crystal; symmetry; system; theory; remark; result
beta-Ga2O3; #12; defect pair of Ca replacing Ga and Li replacing Ga, lowest-energy configuration for each charge state; HSE06; not checked against measurements; "change in formation energy at a hydrostatic volume change of -1.5% (charge -1, Fermi level at the valence band top) 190 meV; change in formation energy at a hydrostatic volume change of +1.5% (charge -1, Fermi level at the valence band top) -210 meV; change in formation energy at -2% biaxial strain in the (001) plane (charge -1, Fermi level at the valence band top) 520 meV; change in formation energy at +2% biaxial strain in the (001) plane (charge -1, Fermi level at the valence band top) -720 meV; change in formation energy at -1% strain under uniaxial stress along [100] (charge -1, Fermi level at the valence band top) 85 meV; change in formation energy at +1% strain under uniaxial stress along [100] (charge -1, Fermi level at the valence band top) -96 meV"
rutile SnO2; #136; vanadium replacing Sn, lowest-energy configuration for each charge state; HSE06; not checked against measurements; "change in formation energy at a hydrostatic volume change of -1.5% (charge +1, Fermi level at the valence band top) -160 meV; change in formation energy at a hydrostatic volume change of +1.5% (charge +1, Fermi level at the valence band top) 142 meV; change in formation energy at -2% biaxial strain in the (001) plane (charge +1, Fermi level at the valence band top) -228 meV; change in formation energy at +2% biaxial strain in the (001) plane (charge +1, Fermi level at the valence band top) 129 meV; change in formation energy at -1% strain under uniaxial stress along [100] (charge +1, Fermi level at the valence band top) -22 meV; change in formation energy at +1% strain under uniaxial stress along [100] (charge +1, Fermi level at the valence band top) 16 meV"
zinc-blende AlAs; F-43m; Mn on Al's site, in its lowest form at each charge; HSE06; not checked against measurements; "change in formation energy at a hydrostatic volume change of -1.5% (charge -1, Fermi level at the valence band top) 40 meV; change in formation energy at a hydrostatic volume change of +1.5% (charge -1, Fermi level at the valence band top) -42 meV; change in formation energy at -2% biaxial strain in the (001) plane in the most favourable orientation (charge -1, Fermi level at the valence band top) -27 meV; change in formation energy at +2% biaxial strain in the (001) plane in the most favourable orientation (charge -1, Fermi level at the valence band top) -194 meV; change in formation energy at -1% strain under uniaxial stress along [110] in the most favourable orientation (charge -1, Fermi level at the valence band top) -49 meV; change in formation energy at +1% strain under uniaxial stress along [110] in the most favourable orientation (charge -1, Fermi level at the valence band top) -47 meV"
4H-SiC; P63mc; S on C's site next to Sc on Si's site, in its lowest form at each charge; HSE06; not checked against measurements; "change in formation energy at a hydrostatic volume change of -1.5% (charge +1, Fermi level at the valence band top) 393 meV; change in formation energy at a hydrostatic volume change of +1.5% (charge +1, Fermi level at the valence band top) -384 meV; change in formation energy at -2% biaxial strain in the (001) plane (charge +1, Fermi level at the valence band top) 1356 meV; change in formation energy at +2% biaxial strain in the (001) plane (charge +1, Fermi level at the valence band top) -1123 meV; change in formation energy at -1% strain under uniaxial stress along [100] (charge +1, Fermi level at the valence band top) 310 meV; change in formation energy at +1% strain under uniaxial stress along [100] (charge +1, Fermi level at the valence band top) -215 meV"
hexagonal GaN; -; defect pair of Be replacing Ga and interstitial Li, lowest-energy configuration for each charge state; HSE06; not checked against measurements; "change in formation energy at a hydrostatic volume change of -1.5% (charge 0) -62 meV; change in formation energy at a hydrostatic volume change of +1.5% (charge 0) 56 meV; change in formation energy at -2% biaxial strain in the (001) plane (charge 0) -146 meV; change in formation energy at +2% biaxial strain in the (001) plane (charge 0) 103 meV; change in formation energy at -1% strain under uniaxial stress along [100] in the most favourable orientation (charge 0) -23 meV; change in formation energy at +1% strain under uniaxial stress along [100] in the most favourable orientation (charge 0) 19 meV"
Cu2O; Pn-3m; Mg on Cu's site next to Na on Cu's site, in its lowest form at each charge; HSE06; not checked against measurements; "change in formation energy at a hydrostatic volume change of -1.5% (charge +1, Fermi level at the valence band top) -136 meV; change in formation energy at a hydrostatic volume change of +1.5% (charge +1, Fermi level at the valence band top) 109 meV; change in formation energy at -2% biaxial strain in the (001) plane in the most favourable orientation (charge +1, Fermi level at the valence band top) -122 meV; change in formation energy at +2% biaxial strain in the (001) plane in the most favourable orientation (charge +1, Fermi level at the valence band top) 84 meV; change in formation energy at -1% strain under uniaxial stress along [110] in the most favourable orientation (charge +1, Fermi level at the valence band top) -24 meV; change in formation energy at +1% strain under uniaxial stress along [110] in the most favourable orientation (charge +1, Fermi level at the valence band top) 11 meV"
2H-AlN; -; defect pair of Zn replacing Al and Zn replacing Al, lowest-energy configuration for each charge state; HSE06; not checked against measurements; "change in formation energy at a hydrostatic volume change of -1.5% (charge -1, Fermi level at the valence band top) 155 meV; change in formation energy at a hydrostatic volume change of +1.5% (charge -1, Fermi level at the valence band top) -155 meV; change in formation energy at -2% biaxial strain in the (001) plane (charge -1, Fermi level at the valence band top) 526 meV; change in formation energy at +2% biaxial strain in the (001) plane (charge -1, Fermi level at the valence band top) -575 meV; change in formation energy at -1% strain under uniaxial stress along [100] in the most favourable orientation (charge -1, Fermi level at the valence band top) 98 meV; change in formation energy at +1% strain under uniaxial stress along [100] in the most favourable orientation (charge -1, Fermi level at the valence band top) -108 meV"
diamond cubic Si; -; defect pair of Bi at a substitutional site and a Si interstitial, lowest-energy configuration for each charge state; HSE06; -; "change in formation energy at a hydrostatic volume change of -1.5% (charge -1, Fermi level at the valence band top) 221 meV; change in formation energy at a hydrostatic volume change of +1.5% (charge -1, Fermi level at the valence band top) -219 meV; change in formation energy at -2% biaxial strain in the (001) plane in the most favourable orientation (charge -1, Fermi level at the valence band top) -282 meV; change in formation energy at +2% biaxial strain in the (001) plane in the most favourable orientation (charge -1, Fermi level at the valence band top) -842 meV; change in formation energy at -1% strain under uniaxial stress along [110] in the most favourable orientation (charge -1, Fermi level at the valence band top) -120 meV; change in formation energy at +1% strain under uniaxial stress along [110] in the most favourable orientation (charge -1, Fermi level at the valence band top) -233 meV"
θ-Al2O3; #12; defect pair of F replacing O and F replacing O, lowest-energy configuration for each charge state; HSE06; not checked against measurements; "change in formation energy at a hydrostatic volume change of -1.5% (charge 0) 115 meV; change in formation energy at a hydrostatic volume change of +1.5% (charge 0) -117 meV; change in formation energy at -2% biaxial strain in the (001) plane (charge 0) 219 meV; change in formation energy at +2% biaxial strain in the (001) plane (charge 0) -243 meV; change in formation energy at -1% strain under uniaxial stress along [100] (charge 0) 23 meV; change in formation energy at +1% strain under uniaxial stress along [100] (charge 0) -18 meV"
zircon-type ZrSiO4; -; defect pair of La replacing Zr and Y replacing Zr, lowest-energy configuration for each charge state; HSE06; "the supercell may bias an open shell's anisotropy; not checked against measurements"; "change in formation energy at a hydrostatic volume change of -1.5% (charge 0) 555 meV; change in formation energy at a hydrostatic volume change of +1.5% (charge 0) -569 meV; change in formation energy at -2% biaxial strain in the (001) plane (charge 0) 832 meV; change in formation energy at -1% strain under uniaxial stress along [100] in the most favourable orientation (charge 0) 192 meV; change in formation energy at +1% strain under uniaxial stress along [100] in the most favourable orientation (charge 0) -203 meV"
zinc-blende ZnSe; F-43m; N on Se's site next to a vacancy of Se, in its lowest form at each charge; HSE06; not checked against measurements; "change in formation energy at a hydrostatic volume change of -1.5% (charge -1, Fermi level at the valence band top) -319 meV; change in formation energy at a hydrostatic volume change of +1.5% (charge -1, Fermi level at the valence band top) 293 meV; change in formation energy at -2% biaxial strain in the (001) plane in the most favourable orientation (charge -1, Fermi level at the valence band top) -465 meV; change in formation energy at +2% biaxial strain in the (001) plane in the most favourable orientation (charge -1, Fermi level at the valence band top) 162 meV; change in formation energy at -1% strain under uniaxial stress along [110] in the most favourable orientation (charge -1, Fermi level at the valence band top) -170 meV; change in formation energy at +1% strain under uniaxial stress along [110] in the most favourable orientation (charge -1, Fermi level at the valence band top) 7 meV"
ZrHfO4; #7; defect pair of Sr replacing Hf and interstitial H, ordered alloy, lowest-energy configuration for each charge state; HSE06; not checked against measurements; "change in formation energy at a hydrostatic volume change of -1.5% (charge -3, Fermi level at the valence band top) 357 meV; change in formation energy at a hydrostatic volume change of +1.5% (charge -3, Fermi level at the valence band top) -334 meV; change in formation energy at -2% biaxial strain in the (001) plane (charge -3, Fermi level at the valence band top) 378 meV; change in formation energy at +2% biaxial strain in the (001) plane (charge -3, Fermi level at the valence band top) -384 meV; change in formation energy at -1% strain under uniaxial stress along [100] (charge -3, Fermi level at the valence band top) 7 meV; change in formation energy at +1% strain under uniaxial stress along [100] (charge -3, Fermi level at the valence band top) -14 meV"
zinc-blende InP; #216; Tc replacing In, lowest-energy configuration for each charge state; HSE06; -; "change in formation energy at a hydrostatic volume change of -1.5% (charge +1, Fermi level at the valence band top) -82 meV; change in formation energy at a hydrostatic volume change of +1.5% (charge +1, Fermi level at the valence band top) 80 meV; change in formation energy at -2% biaxial strain in the (001) plane (charge +1, Fermi level at the valence band top) -34 meV; change in formation energy at +2% biaxial strain in the (001) plane (charge +1, Fermi level at the valence band top) 223 meV; change in formation energy at -1% strain under uniaxial stress along [110] (charge +1, Fermi level at the valence band top) 26 meV; change in formation energy at +1% strain under uniaxial stress along [110] (charge +1, Fermi level at the valence band top) 56 meV"
monoclinic HfO2; P21/c; Sn on Hf's site next to Y on Hf's site, in its lowest form at each charge; HSE06; "the supercell may bias an open shell's anisotropy; not checked against measurements"; "change in formation energy at a hydrostatic volume change of -1.5% (charge +1, Fermi level at the valence band top) 185 meV; change in formation energy at a hydrostatic volume change of +1.5% (charge +1, Fermi level at the valence band top) -205 meV; change in formation energy at -2% biaxial strain in the (001) plane (charge +1, Fermi level at the valence band top) 102 meV; change in formation energy at +2% biaxial strain in the (001) plane (charge +1, Fermi level at the valence band top) -242 meV; change in formation energy at -1% strain under uniaxial stress along [100] (charge +1, Fermi level at the valence band top) 20 meV; change in formation energy at +1% strain under uniaxial stress along [100] (charge +1, Fermi level at the valence band top) -31 meV"
rock-salt MgO; -; defect pair of Ga replacing Mg and a vacant Mg site, lowest-energy configuration for each charge state; HSE06; "the supercell may bias an open shell's anisotropy; not checked against measurements"; "change in formation energy at a hydrostatic volume change of -1.5% (charge 0) -4 meV; change in formation energy at a hydrostatic volume change of +1.5% (charge 0) -2 meV; change in formation energy at -2% biaxial strain in the (001) plane in the most favourable orientation (charge 0) -73 meV; change in formation energy at +2% biaxial strain in the (001) plane in the most favourable orientation (charge 0) -68 meV; change in formation energy at -1% strain under uniaxial stress along [110] in the most favourable orientation (charge 0) -30 meV; change in formation energy at +1% strain under uniaxial stress along [110] in the most favourable orientation (charge 0) -14 meV"
rock-salt TiC; #225; Mg replacing Ti; PBEsol; not checked against measurements; "change in formation energy at a hydrostatic volume change of -1.5% 66 meV; change in formation energy at a hydrostatic volume change of +1.5% -68 meV; change in formation energy at -2% biaxial strain in the (001) plane 123 meV; change in formation energy at +2% biaxial strain in the (001) plane -151 meV; change in formation energy at -1% strain under uniaxial stress along [100] 27 meV; change in formation energy at +1% strain under uniaxial stress along [100] -30 meV"